Simulation summary

According to HSE06, the F–Mg complex (F_O–Mg_Hf) in Hf1 O2 [Pca2_1, orthorhombic] (remark: the host may rearrange around F_O–Mg_Hf(+2); a lower state of F_O–Mg_Hf(+2) may be missing; the host may rearrange around Mg_Hf(+1)) has a complex binding energy (energy cost of separating the pair) for Fermi level at the host's own trapped hole's level of 0.43 eV.